Relaxed structures from a DFT study of these cases:
- MoO2Cl2 adsorbed on TiN(111), with a full layer of F in the places of the next N
- the reaction F* + MoO2Cl2 → MoO2FCl2* (bound by one of its O in the place of that F) on TiN(111), with a full layer of F in the places of the next N

They can include metastable forms and reference structures, such as a clean host or a free molecule. Learned potentials proposed many of the starting structures, and made any amorphous part.

A slab (Cl2F12MoN36O14Ti48), relaxed in r2SCAN+rVV10 with the first 48 atoms held:
113
Lattice="10.3475 0 0 -5.1737 8.9612 0 0 0 27.5" pbc="T T F"
O 1.725 0 6
O 6.898 0 6
O -0.862 1.494 6
O 4.312 1.494 6
O 1.725 2.987 6
O 6.898 2.987 6
O -0.862 4.481 6
O 4.312 4.481 6
O -3.449 5.974 6
O 1.725 5.974 6
O -0.862 7.468 6
O 4.312 7.468 6
Ti 3.449 0 6.95
Ti 8.623 0 6.95
Ti 0.862 1.494 6.95
Ti 6.036 1.494 6.95
Ti -1.725 2.987 6.95
Ti 3.449 2.987 6.95
Ti 0.862 4.481 6.95
Ti 6.036 4.481 6.95
Ti -1.725 5.974 6.95
Ti 3.449 5.974 6.95
Ti -4.312 7.468 6.95
Ti 0.862 7.468 6.95
N 0 0 8.17
N 5.174 0 8.17
N 2.587 1.494 8.17
N 7.761 1.494 8.17
N 0 2.987 8.17
N 5.174 2.987 8.17
N -2.587 4.481 8.17
N 2.587 4.481 8.17
N 0 5.974 8.17
N 5.174 5.974 8.17
N -2.587 7.468 8.17
N 2.587 7.468 8.17
Ti 1.725 0 9.389
Ti 6.898 0 9.389
Ti -0.862 1.494 9.389
Ti 4.312 1.494 9.389
Ti 1.725 2.987 9.389
Ti 6.898 2.987 9.389
Ti -0.862 4.481 9.389
Ti 4.312 4.481 9.389
Ti -3.449 5.974 9.389
Ti 1.725 5.974 9.389
Ti -0.862 7.468 9.389
Ti 4.312 7.468 9.389
N 3.441 0.006 10.611
N 0.863 1.5 10.626
N 6.045 1.486 10.618
N -1.721 2.983 10.619
N 3.451 2.993 10.624
N 0.867 4.482 10.624
N 6.037 4.475 10.623
N -1.739 5.97 10.61
N 3.448 5.973 10.618
N 0.855 7.464 10.616
N 6.033 7.467 10.619
N 3.449 8.956 10.621
Ti -0.029 5.968 11.842
Ti -2.576 7.472 11.845
Ti 2.559 7.458 11.849
Ti -0.005 0.018 11.853
Ti 5.163 0.007 11.85
Ti 2.582 1.501 11.871
Ti 7.78 1.49 11.865
Ti 0.006 2.995 11.876
Ti 5.187 2.97 11.857
Ti 2.6 4.493 11.867
Ti 7.762 4.473 11.863
Ti 5.159 5.954 11.856
N -0.894 7.467 13.04
N 4.311 7.455 13.007
N 1.711 0.016 13.094
N 4.311 1.499 13.053
N 9.479 1.476 13.116
N 1.713 2.974 13.115
N 6.89 2.981 13.096
N -0.868 4.475 13.053
N 4.291 4.513 13.109
N 1.789 5.985 13.119
N 6.886 5.97 13.094
N 1.764 8.936 13.09
Ti 6.031 1.438 14.142
Ti 0.846 4.527 14.142
Ti 0.796 7.442 14.132
Ti -4.309 7.49 14.14
Ti 3.462 0.014 14.152
Ti -1.719 2.999 14.165
Ti 3.478 2.987 14.156
Ti 5.993 4.48 14.207
Ti -1.711 5.957 14.154
Ti 3.521 8.863 14.231
Ti 0.818 1.477 14.269
Ti 3.635 6.093 14.396
F 2.546 4.484 15.347
F 2.673 1.522 15.38
F 7.776 1.46 15.37
F 5.2 2.827 15.383
F -0.022 3.145 15.388
F 7.758 4.483 15.394
F -0.034 5.976 15.41
F -2.597 7.468 15.37
F 2.278 7.479 15.439
F -0.022 8.947 15.393
O 4.629 7.656 15.507
F 5.006 5.251 15.702
F 0.348 0.829 16.109
Mo 4.908 8.225 17.384
O -3.96 7.806 17.99
Cl 3.529 6.611 18.212
Cl 9.063 0.931 18.55

A slab (Cl2F12MoN36O14Ti48), relaxed in r2SCAN+rVV10 with the first 48 atoms held:
113
Lattice="10.3475 0 0 -5.1737 8.9612 0 0 0 27.5" pbc="T T F"
O 1.725 0 6
O 6.898 0 6
O -0.862 1.494 6
O 4.312 1.494 6
O 1.725 2.987 6
O 6.898 2.987 6
O -0.862 4.481 6
O 4.312 4.481 6
O -3.449 5.974 6
O 1.725 5.974 6
O -0.862 7.468 6
O 4.312 7.468 6
Ti 3.449 0 6.95
Ti 8.623 0 6.95
Ti 0.862 1.494 6.95
Ti 6.036 1.494 6.95
Ti -1.725 2.987 6.95
Ti 3.449 2.987 6.95
Ti 0.862 4.481 6.95
Ti 6.036 4.481 6.95
Ti -1.725 5.974 6.95
Ti 3.449 5.974 6.95
Ti -4.312 7.468 6.95
Ti 0.862 7.468 6.95
N 0 0 8.17
N 5.174 0 8.17
N 2.587 1.494 8.17
N 7.761 1.494 8.17
N 0 2.987 8.17
N 5.174 2.987 8.17
N -2.587 4.481 8.17
N 2.587 4.481 8.17
N 0 5.974 8.17
N 5.174 5.974 8.17
N -2.587 7.468 8.17
N 2.587 7.468 8.17
Ti 1.725 0 9.389
Ti 6.898 0 9.389
Ti -0.862 1.494 9.389
Ti 4.312 1.494 9.389
Ti 1.725 2.987 9.389
Ti 6.898 2.987 9.389
Ti -0.862 4.481 9.389
Ti 4.312 4.481 9.389
Ti -3.449 5.974 9.389
Ti 1.725 5.974 9.389
Ti -0.862 7.468 9.389
Ti 4.312 7.468 9.389
N 3.447 -0.001 10.623
N 8.614 0 10.614
N 0.866 1.493 10.622
N 6.037 1.494 10.624
N 3.452 2.979 10.616
N 8.622 2.983 10.616
N 0.864 4.483 10.62
N 6.036 4.478 10.622
N -1.722 5.982 10.615
N 3.446 5.975 10.617
N -4.307 7.466 10.62
N 0.863 7.468 10.626
Ti -2.573 4.489 11.838
Ti 2.598 4.471 11.841
Ti 5.16 8.959 11.837
Ti 5.167 0.005 11.854
Ti 2.592 1.491 11.88
Ti 7.766 1.495 11.876
Ti -0.003 2.992 11.874
Ti 5.171 2.986 11.879
Ti -0.001 5.972 11.879
Ti 5.167 5.976 11.874
Ti -2.585 7.469 11.879
Ti 2.593 7.465 11.878
N 6.91 0.002 13.09
N 4.305 1.495 13.079
N 9.481 1.494 13.064
N 1.726 2.987 13.079
N 6.897 2.976 13.099
N -0.861 4.479 13.052
N 4.308 4.479 13.065
N -3.449 5.974 13.076
N 1.719 5.984 13.104
N -0.872 7.463 13.084
N 4.307 7.461 13.054
N -3.436 8.958 13.102
Ti 3.555 0.002 14.24
Ti 5.977 1.416 14.223
Ti 0.839 1.478 14.161
Ti -1.712 3.006 14.156
Ti 3.45 3.001 14.161
Ti 0.853 4.476 14.161
Ti 6.035 4.482 14.157
Ti -1.723 5.934 14.157
Ti 3.458 5.963 14.161
Ti 6.003 7.477 14.159
Ti 0.804 7.557 14.226
Ti 3.498 8.946 14.159
F 7.811 1.488 15.336
F -2.621 7.402 15.335
F 0.017 0.001 15.431
F 2.56 1.537 15.368
F 0.003 2.986 15.409
F 5.158 3.019 15.39
F 2.579 4.487 15.397
F 7.749 4.467 15.408
F -0.015 5.953 15.39
F 5.177 5.972 15.408
F 2.615 7.469 15.37
O 5.193 0.006 15.486
F -1.848 8.807 17.281
O 0.906 7.417 17.614
Mo -0.01 8.8 17.678
Cl 6.436 1.713 17.898
Cl -0.569 8.808 19.884

A slab (Cl2F12MoN36O14Ti48), relaxed in r2SCAN+rVV10 with the first 48 atoms held:
113
Lattice="10.3475 0 0 -5.1737 8.9612 0 0 0 27.5" pbc="T T F"
O 1.725 0 6
O 6.898 0 6
O -0.862 1.494 6
O 4.312 1.494 6
O 1.725 2.987 6
O 6.898 2.987 6
O -0.862 4.481 6
O 4.312 4.481 6
O -3.449 5.974 6
O 1.725 5.974 6
O -0.862 7.468 6
O 4.312 7.468 6
Ti 3.449 0 6.95
Ti 8.623 0 6.95
Ti 0.862 1.494 6.95
Ti 6.036 1.494 6.95
Ti -1.725 2.987 6.95
Ti 3.449 2.987 6.95
Ti 0.862 4.481 6.95
Ti 6.036 4.481 6.95
Ti -1.725 5.974 6.95
Ti 3.449 5.974 6.95
Ti -4.312 7.468 6.95
Ti 0.862 7.468 6.95
N 0 0 8.17
N 5.174 0 8.17
N 2.587 1.494 8.17
N 7.761 1.494 8.17
N 0 2.987 8.17
N 5.174 2.987 8.17
N -2.587 4.481 8.17
N 2.587 4.481 8.17
N 0 5.974 8.17
N 5.174 5.974 8.17
N -2.587 7.468 8.17
N 2.587 7.468 8.17
Ti 1.725 0 9.389
Ti 6.898 0 9.389
Ti -0.862 1.494 9.389
Ti 4.312 1.494 9.389
Ti 1.725 2.987 9.389
Ti 6.898 2.987 9.389
Ti -0.862 4.481 9.389
Ti 4.312 4.481 9.389
Ti -3.449 5.974 9.389
Ti 1.725 5.974 9.389
Ti -0.862 7.468 9.389
Ti 4.312 7.468 9.389
N 3.449 -0.001 10.622
N 8.624 0 10.62
N 0.862 1.493 10.62
N 6.036 1.492 10.618
N -1.724 2.987 10.621
N 3.449 2.986 10.62
N 0.861 4.481 10.618
N 6.036 4.48 10.62
N -1.724 5.974 10.622
N 3.45 5.973 10.62
N -4.311 7.467 10.619
N 0.861 7.467 10.62
Ti 0.003 -0.001 11.87
Ti 5.175 0.001 11.87
Ti 2.586 1.494 11.871
Ti 7.759 1.494 11.868
Ti 0.003 2.99 11.867
Ti 5.176 2.986 11.865
Ti -2.587 4.483 11.871
Ti 2.584 4.481 11.869
Ti 0.001 5.974 11.872
Ti 5.177 5.976 11.869
Ti -2.589 7.469 11.868
Ti 2.587 7.469 11.865
N 6.897 0 13.075
N 4.313 1.492 13.084
N 9.485 1.492 13.081
N 1.724 2.986 13.077
N 6.898 2.985 13.073
N -0.862 4.482 13.085
N 4.311 4.48 13.078
N 1.722 5.97 13.074
N 6.896 5.973 13.084
N -0.862 7.466 13.087
N 4.313 7.466 13.082
N -3.451 8.959 13.077
Ti 0.864 1.492 14.163
Ti 6.041 1.493 14.165
Ti 3.445 2.987 14.165
Ti 8.617 2.986 14.166
Ti 0.865 4.474 14.168
Ti 6.037 4.469 14.163
Ti -1.733 5.969 14.177
Ti 3.438 5.971 14.163
Ti -4.31 7.467 14.168
Ti 0.873 7.464 14.162
Ti -1.732 8.96 14.166
Ti 3.441 8.955 14.165
F -0.004 0.007 15.408
F 2.585 1.5 15.415
F 7.763 1.492 15.416
F -0.001 2.984 15.41
F 5.17 2.984 15.414
F 2.59 4.481 15.418
F 7.749 4.468 15.411
F 0.015 5.979 15.399
F 5.167 5.962 15.398
F -2.593 7.483 15.434
F 2.591 7.467 15.422
F 0.009 8.959 15.398
O -1.694 5.935 17.765
Cl 3.775 0.178 18.242
Cl 5.733 7.289 18.234
Mo -2.404 7.164 18.669
O -2.188 6.782 20.287

A slab (Cl2F12MoN36O14Ti48), relaxed in r2SCAN+rVV10 with the first 48 atoms held:
113
Lattice="10.3475 0 0 -5.1737 8.9612 0 0 0 27.5" pbc="T T F"
O 1.725 0 6
O 6.898 0 6
O -0.862 1.494 6
O 4.312 1.494 6
O 1.725 2.987 6
O 6.898 2.987 6
O -0.862 4.481 6
O 4.312 4.481 6
O -3.449 5.974 6
O 1.725 5.974 6
O -0.862 7.468 6
O 4.312 7.468 6
Ti 3.449 0 6.95
Ti 8.623 0 6.95
Ti 0.862 1.494 6.95
Ti 6.036 1.494 6.95
Ti -1.725 2.987 6.95
Ti 3.449 2.987 6.95
Ti 0.862 4.481 6.95
Ti 6.036 4.481 6.95
Ti -1.725 5.974 6.95
Ti 3.449 5.974 6.95
Ti -4.312 7.468 6.95
Ti 0.862 7.468 6.95
N 0 0 8.17
N 5.174 0 8.17
N 2.587 1.494 8.17
N 7.761 1.494 8.17
N 0 2.987 8.17
N 5.174 2.987 8.17
N -2.587 4.481 8.17
N 2.587 4.481 8.17
N 0 5.974 8.17
N 5.174 5.974 8.17
N -2.587 7.468 8.17
N 2.587 7.468 8.17
Ti 1.725 0 9.389
Ti 6.898 0 9.389
Ti -0.862 1.494 9.389
Ti 4.312 1.494 9.389
Ti 1.725 2.987 9.389
Ti 6.898 2.987 9.389
Ti -0.862 4.481 9.389
Ti 4.312 4.481 9.389
Ti -3.449 5.974 9.389
Ti 1.725 5.974 9.389
Ti -0.862 7.468 9.389
Ti 4.312 7.468 9.389
N 3.447 0 10.623
N 0.861 1.492 10.618
N 6.034 1.495 10.621
N -1.726 2.989 10.623
N 3.455 2.995 10.614
N 0.862 4.483 10.622
N 6.037 4.478 10.622
N -1.736 5.973 10.614
N 3.447 5.975 10.624
N -4.312 7.47 10.624
N 0.863 7.465 10.619
N 3.455 8.952 10.613
Ti 2.591 1.515 11.836
Ti 7.77 1.476 11.835
Ti -0.021 5.98 11.839
Ti 5.178 5.971 11.849
Ti -0.001 0.008 11.876
Ti 0.005 2.986 11.877
Ti 5.172 2.988 11.877
Ti -2.589 4.485 11.881
Ti 2.584 4.476 11.879
Ti -2.584 7.466 11.879
Ti 2.581 7.472 11.875
Ti 0.003 8.956 11.878
N -0.859 1.485 13.065
N 4.313 1.501 13.08
N 1.731 2.992 13.058
N 6.891 2.994 13.097
N -0.871 4.483 13.081
N 4.308 4.47 13.073
N -3.444 5.971 13.075
N 1.731 5.974 13.102
N -0.87 7.462 13.066
N 4.306 7.477 13.087
N 1.729 8.949 13.057
N -3.455 8.957 13.098
Ti 3.455 0.006 14.156
Ti 8.595 0.031 14.169
Ti 0.875 1.523 14.154
Ti 6.066 1.463 14.155
Ti 3.425 2.981 14.175
Ti 8.624 2.952 14.159
Ti 0.852 4.47 14.159
Ti 5.975 4.574 14.224
Ti -1.719 5.984 14.173
Ti 3.562 5.961 14.228
Ti 5.991 7.369 14.224
Ti 0.837 7.469 14.159
F 0.019 0.042 15.333
F 5.201 2.932 15.334
F 5.171 0.001 15.413
F 2.586 1.484 15.407
F 7.756 1.503 15.434
F -0.008 2.99 15.414
F 7.773 4.449 15.366
F 2.544 4.487 15.386
F 0.005 5.97 15.402
F -2.571 7.502 15.384
F 2.554 7.467 15.361
O 5.145 6.003 15.495
F 4.433 4.271 17.316
O -3.341 5.982 17.557
Mo 5.353 5.87 17.658
Cl 4.342 7.898 17.886
Cl 5.13 5.422 19.881

A slab (Cl2F12MoN36O14Ti48), relaxed in r2SCAN+rVV10 with the first 48 atoms held:
113
Lattice="10.3475 0 0 -5.1737 8.9612 0 0 0 27.5" pbc="T T F"
O 1.725 0 6
O 6.898 0 6
O -0.862 1.494 6
O 4.312 1.494 6
O 1.725 2.987 6
O 6.898 2.987 6
O -0.862 4.481 6
O 4.312 4.481 6
O -3.449 5.974 6
O 1.725 5.974 6
O -0.862 7.468 6
O 4.312 7.468 6
Ti 3.449 0 6.95
Ti 8.623 0 6.95
Ti 0.862 1.494 6.95
Ti 6.036 1.494 6.95
Ti -1.725 2.987 6.95
Ti 3.449 2.987 6.95
Ti 0.862 4.481 6.95
Ti 6.036 4.481 6.95
Ti -1.725 5.974 6.95
Ti 3.449 5.974 6.95
Ti -4.312 7.468 6.95
Ti 0.862 7.468 6.95
N 0 0 8.17
N 5.174 0 8.17
N 2.587 1.494 8.17
N 7.761 1.494 8.17
N 0 2.987 8.17
N 5.174 2.987 8.17
N -2.587 4.481 8.17
N 2.587 4.481 8.17
N 0 5.974 8.17
N 5.174 5.974 8.17
N -2.587 7.468 8.17
N 2.587 7.468 8.17
Ti 1.725 0 9.389
Ti 6.898 0 9.389
Ti -0.862 1.494 9.389
Ti 4.312 1.494 9.389
Ti 1.725 2.987 9.389
Ti 6.898 2.987 9.389
Ti -0.862 4.481 9.389
Ti 4.312 4.481 9.389
Ti -3.449 5.974 9.389
Ti 1.725 5.974 9.389
Ti -0.862 7.468 9.389
Ti 4.312 7.468 9.389
N 3.449 -0.001 10.621
N 0.862 1.492 10.619
N 6.035 1.494 10.621
N -1.725 2.988 10.621
N 3.45 2.987 10.618
N 0.862 4.481 10.621
N 6.036 4.48 10.619
N -1.725 5.973 10.619
N 3.449 5.974 10.622
N -4.312 7.468 10.621
N 0.862 7.466 10.619
N 3.45 8.96 10.618
Ti -0.001 0.002 11.87
Ti 5.177 -0.001 11.869
Ti 2.587 1.499 11.865
Ti 7.763 1.49 11.865
Ti 0.003 2.987 11.869
Ti 5.173 2.99 11.87
Ti -2.588 4.486 11.871
Ti 2.588 4.478 11.871
Ti -0.002 5.977 11.866
Ti 5.177 5.974 11.868
Ti -2.586 7.464 11.871
Ti 2.587 7.472 11.87
N 1.723 -0.001 13.086
N 4.312 1.497 13.083
N 9.487 1.488 13.076
N 1.725 2.986 13.068
N 6.896 2.988 13.086
N -0.865 4.483 13.085
N 4.312 4.477 13.079
N -3.447 5.972 13.071
N 1.721 5.974 13.087
N -0.864 7.463 13.078
N 4.311 7.47 13.087
N 1.725 8.957 13.068
Ti 8.61 0.005 14.166
Ti 0.862 1.505 14.163
Ti 6.044 1.475 14.163
Ti 3.436 2.988 14.166
Ti 8.627 2.974 14.165
Ti 0.863 4.465 14.166
Ti 6.034 4.493 14.168
Ti -1.736 5.977 14.173
Ti 3.451 5.965 14.165
Ti 6.041 7.449 14.169
Ti 0.855 7.476 14.166
Ti -1.719 8.956 14.164
F 0.007 0.007 15.391
F 5.173 0.005 15.424
F 2.589 1.492 15.412
F 7.761 1.496 15.424
F -0.001 2.985 15.424
F 5.181 2.978 15.39
F 2.581 4.485 15.418
F 7.765 4.463 15.402
F 0.003 5.972 15.403
F 5.156 5.976 15.44
F -2.584 7.487 15.412
F 2.582 7.463 15.407
O -3.449 5.988 17.785
Cl 4.283 4.113 18.244
Cl 4.258 7.829 18.242
Mo 5.474 5.979 18.679
O 5.906 5.983 20.298

A slab (Cl2F12MoN36O14Ti48), relaxed in r2SCAN+rVV10 with the first 48 atoms held:
113
Lattice="10.3475 0 0 -5.1737 8.9612 0 0 0 27.5" pbc="T T F"
O 1.725 0 6
O 6.898 0 6
O -0.862 1.494 6
O 4.312 1.494 6
O 1.725 2.987 6
O 6.898 2.987 6
O -0.862 4.481 6
O 4.312 4.481 6
O -3.449 5.974 6
O 1.725 5.974 6
O -0.862 7.468 6
O 4.312 7.468 6
Ti 3.449 0 6.95
Ti 8.623 0 6.95
Ti 0.862 1.494 6.95
Ti 6.036 1.494 6.95
Ti -1.725 2.987 6.95
Ti 3.449 2.987 6.95
Ti 0.862 4.481 6.95
Ti 6.036 4.481 6.95
Ti -1.725 5.974 6.95
Ti 3.449 5.974 6.95
Ti -4.312 7.468 6.95
Ti 0.862 7.468 6.95
N 0 0 8.17
N 5.174 0 8.17
N 2.587 1.494 8.17
N 7.761 1.494 8.17
N 0 2.987 8.17
N 5.174 2.987 8.17
N -2.587 4.481 8.17
N 2.587 4.481 8.17
N 0 5.974 8.17
N 5.174 5.974 8.17
N -2.587 7.468 8.17
N 2.587 7.468 8.17
Ti 1.725 0 9.389
Ti 6.898 0 9.389
Ti -0.862 1.494 9.389
Ti 4.312 1.494 9.389
Ti 1.725 2.987 9.389
Ti 6.898 2.987 9.389
Ti -0.862 4.481 9.389
Ti 4.312 4.481 9.389
Ti -3.449 5.974 9.389
Ti 1.725 5.974 9.389
Ti -0.862 7.468 9.389
Ti 4.312 7.468 9.389
N 3.446 0.004 10.612
N 8.625 0.012 10.617
N 0.861 1.497 10.629
N 6.042 1.49 10.62
N 3.441 2.987 10.613
N 8.622 2.987 10.628
N 0.861 4.476 10.63
N 6.042 4.483 10.619
N -1.722 5.962 10.618
N 3.446 5.97 10.611
N -4.309 7.476 10.619
N 0.864 7.459 10.618
Ti 5.163 2.989 11.83
Ti -2.573 7.463 11.834
Ti 2.601 7.475 11.832
Ti 10.341 0.002 11.874
Ti 2.592 1.5 11.879
Ti 7.765 1.498 11.88
Ti -0.012 2.987 11.875
Ti -2.58 4.475 11.884
Ti 2.591 4.474 11.881
Ti -0.006 5.972 11.872
Ti 5.167 5.988 11.857
Ti -0.008 8.947 11.86
N 4.299 1.488 13.041
N 4.299 4.483 13.04
N -0.857 7.443 13.032
N 4.316 7.489 13.033
N 1.713 0.038 13.109
N -0.865 1.507 13.123
N 1.744 2.986 13.095
N 6.918 2.987 13.113
N -0.865 4.463 13.126
N 1.715 5.936 13.11
N -3.449 5.982 13.069
N 1.724 8.951 13.07
Ti 5.983 1.482 14.143
Ti 5.982 4.49 14.143
Ti 3.498 6.015 14.133
Ti -1.681 8.913 14.134
Ti 3.509 2.984 14.174
Ti -1.72 5.996 14.161
Ti 0.846 7.454 14.153
Ti 6.022 7.476 14.153
Ti 3.451 8.935 14.161
Ti 0.849 1.585 14.264
Ti -1.687 2.978 14.317
Ti 0.846 4.387 14.264
F 7.603 1.31 15.363
F 2.743 1.371 15.355
F 5.203 2.987 15.424
F 2.757 4.6 15.351
F 7.606 4.66 15.358
F -0.002 5.977 15.421
F 5.179 6.002 15.406
F 2.579 7.449 15.383
F -2.594 7.482 15.385
F 0.002 8.936 15.403
F 5.173 8.954 15.409
F 1.122 3 15.794
O -1.164 2.981 16.168
Mo -0.164 2.892 17.656
O 0.517 1.387 17.897
Cl 1.101 4.678 18.281
Cl -1.746 3.033 19.259

A slab (Cl2F12MoN36O14Ti48, net moment 1.4 μB), relaxed in r2SCAN+rVV10 with the first 48 atoms held:
113
Lattice="10.3475 0 0 -5.1737 8.9612 0 0 0 27.5" pbc="T T F"
O 1.725 0 6
O 6.898 0 6
O -0.862 1.494 6
O 4.312 1.494 6
O 1.725 2.987 6
O 6.898 2.987 6
O -0.862 4.481 6
O 4.312 4.481 6
O -3.449 5.974 6
O 1.725 5.974 6
O -0.862 7.468 6
O 4.312 7.468 6
Ti 3.449 0 6.95
Ti 8.623 0 6.95
Ti 0.862 1.494 6.95
Ti 6.036 1.494 6.95
Ti -1.725 2.987 6.95
Ti 3.449 2.987 6.95
Ti 0.862 4.481 6.95
Ti 6.036 4.481 6.95
Ti -1.725 5.974 6.95
Ti 3.449 5.974 6.95
Ti -4.312 7.468 6.95
Ti 0.862 7.468 6.95
N 0 0 8.17
N 5.174 0 8.17
N 2.587 1.494 8.17
N 7.761 1.494 8.17
N 0 2.987 8.17
N 5.174 2.987 8.17
N -2.587 4.481 8.17
N 2.587 4.481 8.17
N 0 5.974 8.17
N 5.174 5.974 8.17
N -2.587 7.468 8.17
N 2.587 7.468 8.17
Ti 1.725 0 9.389
Ti 6.898 0 9.389
Ti -0.862 1.494 9.389
Ti 4.312 1.494 9.389
Ti 1.725 2.987 9.389
Ti 6.898 2.987 9.389
Ti -0.862 4.481 9.389
Ti 4.312 4.481 9.389
Ti -3.449 5.974 9.389
Ti 1.725 5.974 9.389
Ti -0.862 7.468 9.389
Ti 4.312 7.468 9.389
N 3.44 0.005 10.611
N 0.864 1.501 10.624
N 6.045 1.484 10.617
N -1.72 2.982 10.619
N 3.451 2.992 10.624
N 0.866 4.482 10.624
N 6.036 4.475 10.623
N -1.74 5.971 10.609
N 3.448 5.973 10.618
N 0.856 7.464 10.616
N 6.032 7.466 10.62
N 3.449 8.956 10.621
Ti -0.002 0.021 11.848
Ti 5.163 0.006 11.848
Ti -0.031 5.968 11.842
Ti -2.576 7.471 11.845
Ti 2.582 1.502 11.872
Ti 7.78 1.49 11.868
Ti 0.006 2.994 11.876
Ti 5.188 2.965 11.854
Ti 2.6 4.494 11.865
Ti 7.762 4.473 11.862
Ti 5.159 5.952 11.86
Ti 2.56 7.455 11.851
N -0.895 7.467 13.039
N 4.31 7.457 13.008
N 1.713 0.017 13.089
N 4.31 1.498 13.052
N 9.479 1.478 13.113
N 1.712 2.974 13.116
N 6.891 2.978 13.092
N -0.868 4.475 13.052
N 4.291 4.514 13.111
N 1.789 5.986 13.119
N 6.884 5.972 13.097
N 1.766 8.936 13.092
Ti 6.029 1.438 14.142
Ti 0.848 4.53 14.14
Ti 0.793 7.443 14.131
Ti -4.311 7.496 14.14
Ti 3.462 0.015 14.151
Ti -1.72 3.001 14.165
Ti 3.48 2.988 14.155
Ti 5.999 4.468 14.202
Ti -1.712 5.956 14.154
Ti 3.527 8.867 14.234
Ti 0.816 1.471 14.267
Ti 3.639 6.105 14.428
F 2.548 4.484 15.346
F 2.665 1.521 15.379
F 7.775 1.463 15.367
F 5.197 2.82 15.385
F -0.019 3.145 15.383
F -2.587 4.483 15.396
F -0.035 5.976 15.41
F -2.599 7.469 15.371
F 2.272 7.487 15.438
F -0.024 8.947 15.392
O 4.624 7.636 15.508
F 5.023 5.24 15.699
F 0.322 0.838 16.114
Mo 4.925 8.233 17.399
O -3.95 7.835 18.038
Cl 3.542 6.595 18.185
Cl 9.031 0.913 18.563
